{"formula": "V_O defect in amorphous InGaZnO4 generated with a cooling rate of 3 K/ps", "case": "mean over sites", "xc": "DFT-r2SCAN", "remark": "a learned potential made the glass; probably too shallow; leaves out levels buried in the valence band, so may be too shallow; some of its traps are shallow in r2SCAN, and may ionise in a larger cell", "EKS − E_CBM for the filled defect level, q = 0 [eV]": -0.84}